{"formula": "monoclinic TmLuO2(O2)", "sg": "P2_1/m", "xc": "HSE06, on the structure from r2SCAN+rVV10", "ε∞ (HSE06)": 3.65}